DFT results

When the point defect F_i in In3AlP4 [P-43m, No. 215] is calculated with r2SCAN, against HSE06's band edges, the donor energy level below the bottom of the conduction band is 1.64 eV, the acceptor level position above Ev is 0.36 eV and the distance of the deepest charge transition level from the closer band edge is 0.36 eV.
When MgAg3Sn [R-3m, No. 166] is calculated with r2SCAN+rVV10 (remark: with spin-orbit coupling), the energy relative to the most stable decomposition products is 51 meV per atom.
When Ga4GeAs2S [I-42m, No. 121] is calculated with the study of doping limits (r2SCAN+rVV10, against HSE06's band edges), the n-type doping limit below the conduction band minimum is 0.76 eV and the p-type pinning energy relative to the VBM is 0.42 eV.
When Fe3N [C2221] is calculated with DFT-r2SCAN, the total magnetic moment per atom is 0.00 Bohr magnetons per atom. When Fe3N (P6322) is measured, the saturation moment per atom is 1.51 μB (average per Fe atom).
When defect chalcopyrite CdAl2Te4 (face: (1 0 2)) is calculated with a search for surface states (r2SCAN+rVV10), the computed total extent of surface states into the band gap is 0.81 eV, the computed extent of occupied surface states into the band gap is 0.60 eV and the computed in-gap extent of unoccupied surface states below the bulk CBM is 0.21 eV.
We ran DFT-r2SCAN on the ScGeO(201) surface [P4/nmm, No. 129] and found that its workfunction is 3.65 eV.
We ran r2SCAN+rVV10 on Ag3Sb4Te8 [R-3m, No. 166] and found that its total magnetic moment per atom is 0.00 Bohr magnetons per atom.
We ran DFT-r2SCAN on the (210) surface of RuZn6 [Fm-3m] and found that its surface energy γ is 1.36 J/m^2.
We ran r2SCAN+rVV10 on the (001) surface of KAu2Bi4 [P42/mnm] and found that its workfunction is 3.75 eV.
We ran r2SCAN+rVV10 on AgSbTe [Pnma] and found that its total magnetic moment per atom is 0.00 Bohr magnetons per atom.
When Lu3B5O12 [Pmna, No. 53] is calculated with DFT-r2SCAN, the density ρ is 7.08 g/cm³, the energy relative to the most stable decomposition products is 0 meV per atom and the atomisation energy per atom is 7.05 eV/atom.
When Mo2PtP [C2/m] is calculated with DFT-r2SCAN, the density ρ is 11.96 g/cm³, the energy relative to the most stable decomposition products is 193 meV per atom, the atomisation energy per atom is 5.42 eV/atom and the electronic density of states at the Fermi level N(EF) is 0.62 per eV per atom.
We ran DFT-PBEsol on CoGaGe2 [Cmcm, No. 63] and found that its cell volume per atom is 14.7 Å³ per atom.
When the Zr10Ga3Bi3(10-10) surface [P-62m, No. 189] (slab: large) is calculated with RPBE, the RPBE-calculated hydrogen adsorption energy ΔE_H* is -0.84 eV.
We ran r2SCAN+rVV10 on Ag2BeGeTe4 [I-4, No. 82] and found that its total magnetic moment per atom is 0.00 Bohr magnetons per atom.
We ran the study of a defect (r2SCAN+rVV10, against HSE06's band edges) on the point defect F_i in AuO [C2/m, No. 12] and found that its defect formation enthalpy at mid-gap EF under the growth conditions most favourable to the defect is 0.89 eV and its formation energy of the interstitial with the Fermi level at midgap, referenced to the pure element is -0.78 eV.